DFT results

ScInS$_2$ (scandium indium sulfide) (#194), biaxial ε$_∥$ = -3%, (0001) plane | DFT (PBEsol) (remark: without LO-TO splitting) | highest-frequency Γ mode without LO–TO splitting: 386 cm-1
Co-Ag-Al compound Co$_2$AgAl$_2$ (#12) | PBEsol+SOC | total magnetic moment per atom: 0.49 μB/atom
NaIrF$_6$ (sodium iridium fluoride) (#148) | optB88-vdW | total magnetic moment per atom: 0.25 μB/atom
Cu$_2$HgGeSTe$_2$Se (#8) | MS-PBEl | calculated electronic band gap: 0.00 eV
AgAlF$_6$ (silver aluminum fluoride) (#148) | PBEsol+D3(BJ) (remark: doubtful: a missing or small moment may come from starting with too little spin, or none) | calculated electronic band gap: 0.00 eV
La$_2$YTl$_3$Se$_6$ (lanthanum yttrium thallium selenide) (#12) | r2SCAN meta-GGA | electron effective mass: 0.78 m₀
LiVOsGe (lithium vanadium osmium germanide) (#216), lattice parameters set to LiVOsSi values | r2SCAN meta-GGA | calculated electronic band gap: 0.35 eV
Ti-Mo-Ru compound TiMo$_2$Ru (#71) | r2SCAN meta-GGA | atomic volume: 15.1 Å3/atom
LiSeO3F (C2/m) | r2SCAN+D4 | formation energy per atom: -1.39 eV/atom
TiPdGe (P-62m) | DFT (PBEsol) | lowest zone-center optical phonon frequency (negative if imaginary): 85.69 cm-1
Sr$_2$ZnO$_2$Cl$_2$ (#139) | HSE06 hybrid DFT | formation energy per atom: -2.37 eV/atom
CaOsPtSi2 (I-4m2) | HSE12 | DOS near E$_F$ (about ±0.2 eV): 0.216 states/eV per atom
Ba$_2$MoZnN (barium molybdenum zinc nitride) (#123) | BEEF-vdW | atomic volume: 27.5 Å3/atom
MoPt2Au2 (P-3m1) | r2SCAN meta-GGA | formation energy per atom: -0.09 eV/atom
Pd-Ag compound PdAg (#221) | HSE06 hybrid DFT | mean Fermi speed: 12.87 10⁵ m/s
LuMnNO (#123) | PET-OMat-S (machine-learned potential) (remark: not the ground state) | incompressibility: 158 GPa
Cs2PtCl2Br2 (Pmm2), -1% (001) biaxial strain | PET-OMAD-S (machine-learned potential) | lowest zone-center optical phonon frequency (negative if imaginary): 50.27 cm-1
Nb-Mo-W-Pt compound Nb$_6$Mo$_2$WPt$_3$ (#71) | rev-vdW-DF2 (remark: doubtful: the cells may differ in a second way, such as a distortion that only some of them made, so their differences needn't come from the stated change) | DOS near E$_F$ (about ±0.4 eV): 1.028 states/eV per atom
SrH4O2BrCl (Cm) | r2SCAN meta-GGA | atomic volume: 18.1 Å3/atom
CsK$_3$Cl$_4$ (cesium potassium chloride) (#65), biaxial ε$_∥$ = +4.5%, (010) plane | r2SCAN meta-GGA | energy relative to the unstrained structure: 16.00 meV/atom | avg. in-plane stress (+ = tension): 1.449 GPa
LiIn2SbTe2 (I-4m2) | CAM-B3LYP | calculated electronic band gap: 3.39 eV
Pt-Pd-Cu compound PtPd$_6$Cu (#225) | EAM (force field) | incompressibility: 185 GPa
Pt10PdAu (C2/m) | HSE06 hybrid DFT | DOS near E$_F$ (about ±0.4 eV): 0.971 states/eV per atom | largest normal-mode wavenumber at the simulation cell's Brillouin-zone center: 207.4 cm-1 | energy of mixing ΔE$_{mix}$ (reference states: Pt$_5$Pd and Pt$_5$Au, both in space group Cmmm): 4.366 meV/atom
CuGa$_3$P$_2$S$_2$ (#115) | DFT (PBEsol) | formation energy per atom: -0.50 eV/atom
LaRh$_2$GaGe (lanthanum rhodium gallium germanide) (#107) | DFT (PBEsol) | lowest zone-center optical phonon frequency (negative if imaginary): 109.7 cm-1 | phonon-limited basal-plane resistivity at 300 K: 41.31 μΩ·cm | phonon-limited resistivity along the c axis at 300 K: 12.46 μΩ·cm | EPC constant λ: 0.401 | electron MFP at 300 K: 7.099 nm
Al3BP4 (R3m) | PET-MAD-S 1.6 (machine-learned potential) | lowest zone-center optical phonon frequency (negative if imaginary): 92.21 cm-1
NbV$_2$C$_2$ (niobium vanadium carbide) (#166) | HSE06 hybrid DFT (remark: without LO-TO splitting) | highest-frequency Γ mode without LO–TO splitting: 658 cm-1
Ti-Ta-Sn compound Ti$_2$TaSn (#225) | rev-vdW-DF2 | DOS near E$_F$ (about ±0.2 eV): 0.812 states/eV per atom | mean Fermi speed: 3.089 10⁵ m/s
ScSbS$_2$ (#1) | PET-MAD-S 1.6 (machine-learned potential) (remark: doubtful) | formation energy per atom: -1.42 eV/atom
Ti-Rh compound Ti$_2$Rh (#139) | r2SCAN meta-GGA | atomic volume: 15.2 Å3/atom
Cu$_2$GaBO$_4$ (#82) | DFT (PBEsol) | atomic volume: 9.7 Å3/atom
La2PSb (P4/mmm), on the lattice of La2AsSb | r2SCAN meta-GGA | lowest zone-center optical phonon frequency (negative if imaginary): 56.79 cm-1